Simulation summary

Q: What does ωB97M-V/SMD//B3LYP-D4 give for F⁻ attack on a Ti(OH)F2-OTi(OH)3 cluster representing TiO2 with Ti–O bond rupture in aqueous medium (3 further explicit waters, etchant at 1 mol/L, a path on which the metal first binds the new group) (remark: this method missed its lab check; no saddle was found, so a constrained structure stands in for it; includes the metal's uptake of water; the metal may hold too few waters; forms with a further bridge, which can be much lower, were left out)?
A: The Gibbs energy of the third transition state relative to the separated reactants (Ti-O breaks, 25 °C) is -18.6 kJ/mol.

Task: estimate the r2SCAN-D4/SMD//B3LYP-D4 result for Si-Si scission by OH⁻(aq) (Si model cluster: SiF3-SiH(SiH3)2) (3 further explicit waters, etchant at 1 mol/L, associative path) (remark: this method missed its lab check; in ωB97M-V/SMD it lies below a neighboring minimum, so is no barrier from that side).
Answer: Gibbs energy of the third transition state relative to the separated reactants (H transfer, 25 °C) -43.5 kJ/mol and Gibbs energy of the fourth transition state relative to the separated reactants (H transfer, 25 °C) -38.6 kJ/mol

Q: What does PBE0-D3(BJ)/SMD//B3LYP-D4 give for the aqueous cleavage of the Al-P bond of Al(OH)2(H2O)-PH2 (a cluster model of AlP) by HF (3 further explicit waters, etchant at 1 mol/L, a path on which the metal first binds the new group) (remark: this method missed its lab check; no saddle was found, so a constrained structure stands in for it; includes the metal's uptake of water; the metal may hold too few waters)?
A: The Gibbs energy of the third transition state relative to the separated reactants (Al-P breaks, 25 °C) is -87.6 kJ/mol.

Task: estimate the r2SCAN-D4/SMD//B3LYP-D4 result for Si–Si bond cleavage in the silicon cluster model SiH(OH)2-SiH3 by HF and H3O⁺ in aqueous solution (3 further explicit waters, etchant at 1 mol/L, its parts already together, associative path) (remark: this method missed its lab check; in ωB97M-V/SMD it lies below a neighboring minimum, so is no barrier from that side).
Answer: Gibbs energy of the third transition state relative to the separated reactants (3 H transfers, 25 °C) 59.4 kJ/mol

Q: What does r2SCAN-D4/SMD//B3LYP-D4 give for the reaction SiF3-OTi(OH)3 + H2O (aqueous Si–O cleavage, Ti silicate cluster model) (3 further explicit waters, in pure water, associative path) (remark: this method missed its lab check; the vibrations don't confirm a saddle; includes the metal's uptake of water; the metal may hold too few waters; forms with a further bridge, which can be much lower, were left out)?
A: The Gibbs energy of the third transition state relative to the separated reactants (Si-O breaks, 25 °C) is 30.2 kJ/mol.